Computed values

When the reaction [C6H5O]* + HfCl4 → Cl* + [C6H5O]HfCl3 at a full inhibitor layer of phenol (bound by phenol + OH* → C6H5O* + H2O; 4.1 per nm²), less one molecule per cell, on amorphous SiO2 with 4.1 OH per nm² (1.45 nm² cell) is calculated with ωB97M-V//r²SCAN+rVV10 (remark: not checked against measurements; an unconfirmed saddle; one patch of a glass that a learned potential made; the slab has a lower form), the ΔE‡ relative to the separated reactants is 0.58 eV and the surface reaction barrier starting from the adsorbed state is 1.27 eV.
We ran transition-state theory on r²SCAN+rVV10 on bis(hexafluoroacetylacetonato)copper adsorbed on a full inhibitor layer of aniline (bound by aniline → C6H6N* + ½ H2; 1.9 per nm²) on clean Ru(0001) surface (1.57 nm² cell, gas at 10 Pa) (remark: not checked against measurements; with estimated vibrations) and found that its log10(equilibrium coverage) of the molecularly adsorbed species at 250 °C, as a fraction of sites and with reactions neglected is 0.0.
When H2 adsorbed on a full inhibitor layer of trimethoxy(phenyl)silane (bound by SiPh(OMe)3 → SiC9H13O3* + ½ H2; 1.3 per nm²) on bare W(110) (1.48 nm² cell, gas at 10 Pa) is calculated with transition-state theory on rev-vdW-DF2//r²SCAN+rVV10 (remark: r2SCAN+rVV10 missed its lab check on layers' densities and losses; some of the layer's molecules broke further as it was packed), the log10(equilibrium coverage) of the molecularly adsorbed species at 250 °C, as a fraction of sites and with reactions neglected is -7.7.
When the reaction SiMe2Cl2 → C2H5Cl2Si* + H* (by C-H scission; SiMe2Cl2 = dichlorodimethylsilane) on clean Cu(111) surface (0.88 nm² cell) is calculated with r²SCAN+rVV10, the qB(reacting C, TS) from Bader charge analysis is -1.02 e and the qB(reacting H, TS) from Bader charge analysis is -0.08 e.
We ran r²SCAN+rVV10 on the reaction NiCp2 → C10H9Ni* + H* (by C-H scission, with the H going to the surface's N; NiCp2 = bis(cyclopentadienyl)nickel) on clean (100) surface of TiN (1.16 nm² cell) and found that its qB(reacting Ti, TS) from Bader charge analysis is 1.88 e, its qB(reacting N, TS) from Bader charge analysis is -1.72 e, its qB(reacting C, TS) from Bader charge analysis is -0.52 e and its qB(reacting H, TS) from Bader charge analysis is 0.29 e.
When RuO4 adsorbed on chlorinated monoclinic HfO2(-111), with 2.3 terminal Cl and 6.9 bridging Cl per nm² (1.31 nm² cell) is calculated with ωB97M-V//r²SCAN+rVV10 (remark: not checked against measurements; includes the strain of a crowded layer), the non-dissociative adsorption energy (negative if bound) is -0.39 eV.